Computed values

1. triclinic CuC2NH2Br (P-1, no. 2), under biaxial strain of +2.4% in the (010) plane: rVV10 lowest optical phonon at the zone centre (negative if imaginary) 30.27 cm⁻¹
2. monoclinic Na2CdSiSeTe3 (Cm, no. 8): SevenNet-l3i5 (machine-learned potential) volume 32.1 Å³ per atom
3. monoclinic GaSn2 (C2/m, no. 12): DFT-PBEsol bulk modulus 54 GPa
4. chalcopyrite BeSiN2 (I-42d): GAM calculated band gap 4.13 eV
5. tetragonal Cs2MgH4 (I4/mmm, no. 139), under biaxial strain of +2.4% in the (100) plane: DFT-PBEsol lowest optical phonon at the zone centre (negative if imaginary) 60.08 cm⁻¹, mean electronic relative permittivity 3.759, long-wavelength refractive index (mean over directions) 1.939
6. tetragonal BaAgGa3 (I4mm, no. 107), (001) biaxial strain, ε_∥ = +2.4%, ε_⊥ = 0: MACE-MPA-0 (machine-learned potential) energy relative to the unstrained cell 7.180 meV/atom, mean in-plane stress, positive in tension 1.910 GPa
7. rhombohedral Hf2PSe2 (R-3m, no. 166): rVV10 lowest optical phonon at the zone centre (negative if imaginary) 69.87 cm⁻¹
8. tetragonal In2GaP2Sb (I-4m2, no. 119), external pressure of 2 GPa: HSEsol calculated smallest direct gap 0.848 eV
9. rhombohedral Y5C (R-3m, no. 166), with the lattice vectors of La5C: r²SCAN+D3(BJ) (remark: without LO-TO splitting) highest zone-center phonon 365 cm⁻¹
10. tetragonal Rh4Ni (I4/m, no. 87): PBEsol+DMFT largest lasting moment of a d shell in the paramagnet 0.235 μB, largest instantaneous moment of a d shell 1.310 μB, mass enhancement of the quasiparticles 1.400
11. monoclinic Ca2Cd3ZnO6 (C2, no. 5): hybrid DFT (HSE06) (remark: doubtful) hole mass (harmonic mean over directions) 1.948 m_e
12. rhombohedral Be2CdZnSe4 (R3m, no. 160): PET-MAD-S 1.6 (machine-learned potential) lowest optical phonon at the zone centre (negative if imaginary) 39.90 cm⁻¹
13. monoclinic HfTiSe4 (P2/m, no. 10): rVV10 volume 24.1 Å³ per atom
14. rhombohedral In3Ga2As5 (R3m, no. 160), under biaxial strain of +3% in the (0001) plane: DFT (r2SCAN) volume 27.4 Å³ per atom
15. Cd3BeS3Te (P3m1): PET-OMAD-S (machine-learned potential) lowest optical phonon at the zone centre (negative if imaginary) 23.13 cm⁻¹
16. orthorhombic SrBi2S4 (Cmcm, no. 63): DFT-PBEsol bulk modulus 61 GPa
17. orthorhombic Ba4AsBr4Cl (Immm, no. 71): PET-OMat-S (machine-learned potential) transverse speed of sound in a polycrystal 1.584 km/s, elastic Debye temperature 152.4 K
18. tetragonal NaMgBN2 (I-4m2, no. 119): DFT (LDA) calculated smallest direct gap 2.833 eV
19. tetragonal CsKSe (P42/mmc, no. 131): DFT (r2SCAN) volume 44.9 Å³ per atom
20. LiZn2GaS4 (I-42m), at 10 GPa: DFT (r2SCAN) change in volume -11.48 %
21. YTiO (P4/nmm): DFT (r2SCAN) density 5.495 g/cm³, mean distance to the nearest neighbour 2.346 Å, lattice constant a 3.414 Å, lattice constant c 7.921 Å, mean distance from the Y site to its 5 nearest neighbours 2.423 Å
22. PoSe2 (C2/m): r²SCAN+rVV10 (remark: doubtful) electron effective mass 0.17 electron masses
23. wurtzite CdSe: hybrid DFT (HSE06) calculated band gap 1.58 eV; vs measured: band gap = 1.75 eV (hexagonal)
24. monoclinic SnSi6C (Pm, no. 6), under biaxial strain of -2.25% in the (100) plane: PET-OMat-S (machine-learned potential) lowest optical phonon at the zone centre (negative if imaginary) 62.04 cm⁻¹
25. Heusler TiCu2Al, under biaxial strain of -0.8% in the (001) plane: DFT (r2SCAN) (remark: without LO-TO splitting) highest zone-center phonon 304 cm⁻¹
26. hexagonal AgCuZn2 (P63/mmc, no. 194), with the lattice vectors of MgCuZn2: hybrid DFT (HSE06) density of states within about 0.2 eV of the Fermi level 0.294 states/eV per atom
27. hexagonal CsTlY2Se4 (P-6m2, no. 187): PET-OMAD-S (machine-learned potential) bulk modulus 40 GPa
28. monoclinic Li2CuGaF6 (C2/m, no. 12): DFT (r2SCAN) density 3.803 g/cm³, mean distance to the nearest neighbour 1.870 Å, lattice constant a 6.279 Å, lattice constant b 7.927 Å, lattice constant c 5.274 Å, β of the conventional cell 119.7 °
29. monoclinic La2YFe3Si6 (C2/m, no. 12), +1.12% [100]/[010] shear strain: DFT-PBEsol (remark: without LO-TO splitting) highest zone-center phonon 391 cm⁻¹
30. InAl3As2Sb2 (R3m), -3% biaxial strain in the (0001) plane: DFT (r2SCAN) energy relative to the unstrained cell 21.36 meV/atom, mean in-plane stress, positive in tension -4.320 GPa
31. cubic TiFeCoSi (F-43m, no. 216), under biaxial strain of +0.75% in the (001) plane: DFT-PBEsol density of states within about 0.2 eV of the Fermi level 0.500 states/eV per atom, mean Fermi velocity 2.172 10⁵ m/s, spin polarisation near the Fermi level 94.55 %, largest spin moment on one atom 0.585 μB, energy relative to the unstrained cell 1.194 meV/atom, mean in-plane stress, positive in tension 2.160 GPa
32. HfZr3Ta4N4 (I4mm): OFR2 volume 14.2 Å³ per atom